Simulation summary

La in place of Hf at the head-to-tail 90° domain wall on (011) in polar orthorhombic (Pca21) HfO2, a twin that exchanges b and c, by the operation (a,c,b), charge -1, defect at (0, 0, 0) of the non-polar parent's cell, one defect per 74 Å² of wall, wall moving with oxygen staying in its cation tetrahedron by PBEsol on r²SCAN+rVV10 geometries (remark: not checked against measurements) -> barrier for the same area of wall without the defect 0.079 eV
N₂ as a molecular interstitial in an amorphous oxide with cation composition In:Ga = 1:5, charge 0, incorporated as molecular N₂, both N ends free of metal bonds by r²SCAN (remark: a learned potential made the glass) -> N-N bond length 1.093 Å, highest harmonic wavenumber of the defect's atoms, with the host held 2396 cm-1, mean Bader charge of that N -0.04 e